- LuS2Tl in R-3m, (11-20) face, 3.9 Å thick film: HSE06 hybrid DFT conduction band minimum below the vacuum level 2.84 eV
- Ca2NH (calcium nitride hydride) in R-3m, (11-20) face, 10.6 Å thick film: HISS (remark: doubtful: it includes the strain energy of another functional's geometry) surface energy 1.30 J/m^2
- CaAs2 in P21/m, (010) surface, 5.7 Å film: r2SCAN meta-GGA mean nearest-neighbor separation 2.569 Å, slab thickness between the outermost nuclei 4.196 Å, min. internuclear distance 2.304 Å
- CrRuIrGa in F-43m, (110) surface, 8.4 Å film: DFT (PBEsol) (remark: not the ground state) mean nearest-neighbor separation 2.505 Å, slab thickness between the outermost nuclei 6.878 Å, min. internuclear distance 2.416 Å
- antiperovskite CNi3Zn, Ga on the Zn site (Ga_Zn), 1 in every 8 substituted: HSE06 hybrid DFT (remark: doubtful: it includes the strain energy of another functional's geometry) substitution energy -0.52 eV
- CoGa4Ru2Sc in R-3m, (11-20) face, 8.5 Å thick film: r2SCAN meta-GGA density of states within about 0.2 eV of the Fermi energy 0.662 states/eV per atom
- Ca2Pt3RuSi4 in P-4m2, neutral Pt monovacancy (V_Pt) (5-fold site), cell size N_atoms = 30: r2SCAN meta-GGA density of states within about 0.4 eV of the Fermi energy 0.343 states/eV per atom
- Mg2Ge2PSb2As in C2: HSE06 hybrid DFT theoretical band-gap energy 1.16 eV
- Ir2CoZn in P4mm, (110) surface, 5.7 Å film: HSEsol work function 4.98 eV
- Co2Ni2Cu3 in R3m: EAM (force field) elastic tensor component C44 55.78 GPa, Poisson's ratio (Voigt–Reuss–Hill average) 0.301
- ordered Hg0.25Zn0.75S0.25Te0.75 in P3m1, (11-20) face, 6.4 Å thick film: HSE06 hybrid DFT IP 5.87 eV
- ordered Cs0.2Rb0.8Br in Immm, (010) face, 10.4 Å thick film: DFT (PBEsol) conduction band minimum below the vacuum level 1.53 eV
- Rb2Co2NiS4 in Fmmm, Au substituting for Ni, 1 in 4: r2SCAN+rVV10 cell spin magnetic moment 9 Bohr magnetons, largest atomic spin magnetic moment 1.093 Bohr magnetons
- Cu3Mg2Ni in R-3m, Ca on the Mg site (Ca_Mg), 1 in every 8 substituted: vdW-DF-cx (remark: doubtful: it includes the strain energy of another functional's geometry) substitution energy -0.09 eV
- Co5Zr in F-43m, Au on the Co site (Au_Co) (16-fold site), 1 in every 20 substituted: r2SCAN meta-GGA density of states within about 0.4 eV of the Fermi energy 1.015 states/eV per atom, spin polarization near the Fermi level -60.96 %, cell spin magnetic moment 28.58 Bohr magnetons, largest atomic spin magnetic moment 1.902 Bohr magnetons
- As2Cu2Y in P-3m1, (11-20) face, 4.0 Å thick film: N12 theoretical band-gap energy 0.00 eV
- Fe2NbV in P4/mmm, (110) face, 5.9 Å thick film: DFT-LDA (remark: doubtful: it includes the strain energy of another functional's geometry) surface energy 3.28 J/m^2
- MgPtPd4 in Cmmm, neutral Pd vacancy (site 1 of 2), 36-atom cell, from the pure elements: DFT (PBEsol) defect formation energy 1.58 eV
- AuCuSn3 in P-1, (110) face, 7.6 Å thick film: r2SCAN meta-GGA density of states within about 0.2 eV of the Fermi energy 0.336 states/eV per atom
- AuIn3Ti4 in P4/mmm, (110) face, 10.4 Å thick film: r2SCAN+SOC work function 4.17 eV
- RuTlF6 in R-3m, (11-20) surface, 3.8 Å film: optPBE-vdW largest atomic spin magnetic moment 2.070 Bohr magnetons
- ZnSe (zinc selenide) in P4_2/mnm, (101) face, 10.4 Å thick film: DFT (PBEsol) IP 5.75 eV [measured: ZnSe (F-43m): ionisation energy = 6.82 eV (vacuum-cleaved surface)]
- S2TeZn3 in P3m1, (11-20) face, 7.9 Å thick film: PET-OMAD-S+D3(BJ) (machine-learned potential) surface energy 0.56 J/m^2
- ordered PdAl0.875Ga0.125 in Cmmm, pair in the middle configuration: vdW-DF2 (remark: doubtful: it includes the strain energy of another functional's geometry) defect–defect interaction energy (negative if attractive) -0.005 eV
- As4Ca3Zn2 in C2/m, (010) face, 4.1 Å thick film: HSE06 hybrid DFT theoretical Eg^dir 1.249 eV
- Au3In4Sb2 in P3m1, Zn on the Au site (Zn_Au) (next to 7 In and 1 Sb), 1 in every 12 substituted: MACE-MPA-0 (machine-learned potential) substitution energy 0.76 eV
- CoMo6Pt in P4/mmm, neutral Mo monovacancy (V_Mo) (next to 8 Mo and 4 Pt), cell size N_atoms = 32: r2SCAN meta-GGA mean outward displacement of first-shell atoms from the defect site -0.038 Å, maximum host-atom displacement 0.046 Å
- ordered InSbS1.5Te1.5 in R3m: PET-OMAD-S+D3(BJ) (machine-learned potential) incompressibility 50 GPa
- PSU in P4/nmm, Sb on the S site (Sb_S), dopant: Sb, 25%: DFT (PBEsol) density of states within about 0.4 eV of the Fermi energy 1.784 states/eV per atom, spin polarization near the Fermi level 64.06 %, cell spin magnetic moment 7.025 Bohr magnetons, largest atomic spin magnetic moment 1.797 Bohr magnetons
- ZnSnSb2 in I-42d, Si substituting for Sn, 1 in 8: MACE-MPA-0 (machine-learned potential) substitution energy 0.40 eV
- VW, (001) film, about 9 Å thick ({110} on the underlying cubic axes), with Ti for the outermost V: MS-PBEl density of states within about 0.2 eV of the Fermi energy 1.031 states/eV per atom
- ordered GaP0.5As0.5 in P3m1, Se on the P site (Se_P) (site 1 of 2), 1 in every 8 substituted: r2SCAN meta-GGA lattice parameter a 3.950 Å, cell parameter along the c axis 12.90 Å, mean dopant–neighbour distance over the 4 closest atoms 2.552 Å, change in average atomic volume 1.521 %